When AlGa2In3N6 [#8] is calculated with GGA-PBE, the calculated widest gap near the Fermi level is 0.749 eV and the calculated gap between filled and empty levels is 0.749 eV.
We ran GGA-PBE on a neutral H interstitial in matlockite-type BaFCl [P4/nmm] (24-atom cell) and found that its net spin moment of the cell is 1 μB.
We ran GGA-PBE on the (100) surface plane of CuNi3 [#139] (t_film = 3.5 Å) and found that its mean distance to the nearest neighbour is 2.405 Å, its distance between the film's outermost nuclei is 2.172 Å and its shortest distance between two atoms is 2.383 Å.
When HfZr2S4Se2 [Cm] is calculated with PBE+D3(BJ) (remark: doubtful), the mean electron mass is 0.50 electron masses.
When the (111) surface plane of face-centered cubic Co (t_film = 12.2 Å) is calculated with GGA-PBE, the density of states within about 0.2 eV of the Fermi level is 0.977 states/eV per atom, the spin polarisation near the Fermi level is -69.56 % and the largest spin moment on one atom is 1.725 μB.
We ran r²SCAN on the (11-20) surface of InGa4As4Sb [R3m] (4.1 Å film) (remark: doubtful: it includes the strain energy of another functional's geometry) and found that its surface energy is 0.5 J/m².
We ran PET-OMat-S (machine-learned potential) on Ga2Al4P3Sb3 [Pm] and found that its bulk modulus is 58 GPa.
We ran HSE06@PBE on the (010) surface plane of ZrHfO4 [#11] (t_film = 5.4 Å) and found that its calculated smallest direct gap is 5.110 eV.